According to r²SCAN molecular dynamics, the recoil ejection of Si from the surface of Si0.5Ge0.5(100)-p(2×2) (clean, buckled dimers) (6.391 eV Si recoil perpendicular to and away from the surface, site 0.88 Å below the outermost atom, 3 Si–Ge surface bonds, cell area 1.22 nm², 0 K, one run) has a gain in potential energy (at 85.05 fs) of 5.50 eV, a gain in potential energy (at 112.87 fs) of 5.65 eV and a gain in potential energy (at 148.64 fs) of 5.73 eV. According to r²SCAN molecular dynamics, one impact of a neutral 25 eV Ar atom on F-passivated 2×1 Si(100) surface with each dimer atom capped by a single F (incident along the normal, aimed at a point 0.1 Å from the middle of the widest gap between the top atoms, on a line that passes 1.89 Å from Si 1.2 Å below the top and 0.15 Å from Si 2.5 Å below the top, slab at 0 K, depths below the host's highest atom, negative above it) (remark: one trajectory, not a mean) has a gain in potential energy (at 37.6 fs) of 8.18 eV, a gain in potential energy (at 46 fs) of 13.94 eV, a gain in potential energy (at 130.5 fs) of 19.51 eV, a gain in potential energy (at 256.5 fs) of 14.66 eV, a gain in potential energy (at 424.5 fs) of 11.51 eV and a gain in potential energy (at 550.5 fs) of 11.16 eV.